{"compound": "K₂Cu₂GeS₄", "space_group": "#13", "method": "hybrid DFT (HSE06)", "theoretical energy band gap [eV]": 2.6, "measured": "K2Cu2GeS4 (monoclinic): band gap = 2.3 eV (single crystal)"}
{"compound": "Hf₄C₂AsTe", "space_group": "#187", "method": "DFT (r2SCAN)", "average Hf Bader charge [e]": 1.79, "average C Bader charge [e]": -2.25, "average As Bader charge [e]": -1.50, "average Te Bader charge [e]": -1.17}
{"compound": "RbGeH", "space_group": "#11", "method": "r2SCAN+rVV10 shifted to the HSE06 gap", "theoretical energy difference ΔE (absorption onset minus band gap) [eV]": 0.13, "photon energy hν at the 10 per micron onset of direct absorption [eV]": 1.82, "η_max of an ideal 0.5 μm thick solar cell (direct transitions only) [%]": 27.9}
{"compound": "Li₃CuS₂", "space_group": "#72", "method": "DFT (r2SCAN)", "m*h,∥c [m₀]": 0.55, "hole effective mass along the b axis [m₀]": 1.8, "mh* along a [m₀]": 1.9}
{"compound": "MgC2O4", "space_group": "P21/c", "method": "r2SCAN shifted to the HSE06 gap", "photon energy hν at the 1 per micron onset of direct absorption [eV]": 5.32, "theoretical energy difference ΔE (absorption onset minus band gap) [eV]": 0.03, "photon energy hν at the 10 per micron onset of direct absorption [eV]": 5.98, "α_direct at λ = 589 nm [per μm]": 0.00, "η_max of an ideal 0.5 μm thick solar cell (direct transitions only) [%]": 0.0}
{"compound": "TlTa2S4", "space_group": "Imm2", "method": "DFT (r2SCAN)", "theoretical band-gap energy (incl. SOC) [eV]": 0.00}
{"compound": "SbI₂F₆", "space_group": "#2", "method": "r2SCAN+rVV10 shifted to the HSE06 gap", "refractive index for 589 nm light polarised at an angle of 44° to the a-axis": 1.60, "real part of the refractive index at 589 nm with the electric field 43° off the b axis": 2.38, "principal index of refraction at λ = 589 nm with vibration direction 41° from c": 3.00}
{"compound": "CePd₂In", "space_group": "#194", "method": "DFT (r2SCAN)", "magnetic moment [μB per atom]": 0.0}